Computed values

1. Zr2O (P-3m1): r2SCAN ρ 6.84 g/cm3, energy relative to competing phases 74 meV per atom, density of states at the Fermi level 0.29 per eV per atom
2. Rb₃BP₂ (Immm): r2SCAN+rVV10 ρ 2.82 g/cm3, energy relative to competing phases 18 meV per atom, E_coh per atom 3.17 eV atom⁻¹
3. Zr6PdSb2 (P-62m): r2SCAN ρ 7.53 g/cm3, energy relative to competing phases -23 meV per atom, E_coh per atom 5.50 eV atom⁻¹, density of states at the Fermi level 0.67 per eV per atom
4. Tl₃BiAs₂ (P3m1): r2SCAN ρ 9.29 g/cm3, energy relative to competing phases 46 meV per atom, E_coh per atom 2.36 eV atom⁻¹, density of states at the Fermi level 0.45 per eV per atom
5. Cs2LiLuCl6 (Fm-3m): r2SCAN+rVV10 ρ 4.01 g/cm3, energy relative to competing phases -27 meV per atom, E_coh per atom 4.08 eV atom⁻¹
6. Mg2ThSiN4 (I-42m): r2SCAN ρ 6.19 g/cm3, energy relative to competing phases 112 meV per atom, E_coh per atom 5.45 eV atom⁻¹
7. Sr₃(BO₃)₂ (R3̄c): r2SCAN ρ 4.26 g/cm3, energy relative to competing phases -80 meV per atom, E_coh per atom 6.26 eV atom⁻¹
8. LaPO4 (I41/a): r2SCAN ρ 5.23 g/cm3, E_coh per atom 6.35 eV atom⁻¹; vs lab value: LaPO4 (monazite, P21/c): density 5.08 g/cm³ (calculated from cell)
9. BSeBr (P2₁/c): r2SCAN+D4 ρ 3.60 g/cm3
10. AgIO₃ (Pnma): r2SCAN ρ 6.10 g/cm3, energy relative to competing phases 21 meV per atom, E_coh per atom 2.83 eV atom⁻¹; vs lab value: AgIO3 (orthorhombic, Pca21): density 5.89 g/cm³
11. Na2CdSe2 (P-4m2): r2SCAN+rVV10 ρ 3.98 g/cm3, energy relative to competing phases 144 meV per atom, E_coh per atom 2.73 eV atom⁻¹
12. SnGeOs₂S₂ (Pm): r2SCAN ρ 10.21 g/cm3, E_coh per atom 5.12 eV atom⁻¹